Computed values

Q: What does r2SCAN meta-GGA give for glassy Se-As-Ge (13 at.% As and 11 at.% Ge, balance Se) (remark: a learned potential made the glass)?
A: The static dielectric constant ε0 is 8.22.

Q: What does r2SCAN meta-GGA give for glassy aluminum hafnium titanium oxide (Al0.62Hf0.26Ti0.12O1.69) (remark: a learned potential made the glass)?
A: The static dielectric constant ε0 is 13.0.

Task: estimate the r2SCAN meta-GGA result for amorphous Ti72Ta15Zn13 oxide (remark: a learned potential made the glass).
Answer: static dielectric constant ε0 29.1

Task: estimate the r2SCAN meta-GGA result for glassy ITZO (Zn:Sn:In = 80:12:8) (remark: a learned potential made the glass).
Answer: static dielectric constant ε0 13.1

Q: What does r2SCAN meta-GGA give for amorphous La31Hf28Al27Ti14 oxide (remark: a learned potential made the glass)?
A: The static dielectric constant ε0 is 17.8.

Q: What does r2SCAN meta-GGA give for glassy (Hf0.86Ti0.09Si0.05)O2 (remark: a learned potential made the glass)?
A: The static dielectric constant ε0 is 18.7.

Q: What does r2SCAN meta-GGA give for glassy Hf33.8Y5.5O30.3N30.3 (remark: a learned potential made the glass)?
A: The static dielectric constant ε0 is 22.9.

Task: estimate the r2SCAN meta-GGA result for glassy B21.3Si18.1O45.4N15.1 (remark: a learned potential made the glass).
Answer: static dielectric constant ε0 4.27